Computed values

## ZnV2O4 in I41/amd, at 2 GPa
PBEsol+DMFT results
largest long-lived d-shell local moment in the paramagnetic state: 1.870 μ_B
largest instantaneous d-shell magnetic moment: 2.126 μ_B

## rhombohedral ZnSnN2 in R3m
PBEsol results
remark: without LO-TO splitting
highest phonon wavenumber at q = 0 (without LO–TO splitting): 620 cm^-1